Calculated properties

- BaMn2F6 (P-31m): r²SCAN+U (remark: the magnetic order is undecided) largest atomic moment 4.27 μB, magnetisation 0.77 T, lead of parallel spins over the best other order 0.0 meV per magnetic atom
- Cu1 O6 Rh1 Sr3 (C2/c): DFT (r2SCAN) density 5.82 g/cm³, energy above competing phases -5 meV/atom, cohesive energy 5.02 eV/atom